Simulation summary

We ran r2SCAN+rVV10//rev-vdW-DF2 on the reaction Hf(N(CH3)2)3Cp(g) + (CH3)3CNH2(g) → HfN(s) + CpH(g) + CH3C(CH2)CH3(g) + 5/2 HN(CH3)2(g) + 1/2 CH3NCH2(g) (remark: this method missed its lab check, putting depositions too far uphill) and found that its reaction energy (electronic) is 1.25 eV, its Gibbs reaction energy at 200 °C, all gases at 1 bar each is -1.17 eV, its Gibbs reaction energy at 300 °C, all gases at 1 bar each is -1.62 eV and its Gibbs reaction energy at 400 °C, all gases at 1 bar each is -2.07 eV.